Calculated properties

We ran r2SCAN+rVV10 on a top Fe atom (originally bonded to 5 Cl) carrying 1 H (the surface has 1 Cl fewer) on FeCl2 (10-14) (surface unit cell of 1.50 nm²) (remark: a structure isn't fully relaxed) and found that its Bader partial charge on the iron atom is 1.25 e, its outward movement of the Fe atom is -0.38 Å, its shortest iron–surface bond length is 2.30 Å and its residual coordination number of the Fe atom to the surface is 4. When Fe at an interstitial site (Fe_i) in tetragonal hafnium(IV) oxide is calculated with r2SCAN, the iron Bader net charge at a total defect charge of +6 is 1.72 e, the iron Bader net charge at a total defect charge of +4 is 1.71 e, the iron Bader net charge at a total defect charge of +3 is 1.47 e, the iron Bader net charge at a total defect charge of +2 is 1.17 e, the iron Bader net charge at a total defect charge of +1 is 0.92 e and the iron Bader net charge at a total defect charge of 0 is 0.61 e.